Simulation summary

Formula  Space group  Case  Theory  Unrelaxed formation energy E_f [eV]
Ir2 Y5  C2/c  neutral iridium monovacancy, Ir-rich  r2SCAN meta-GGA  3.19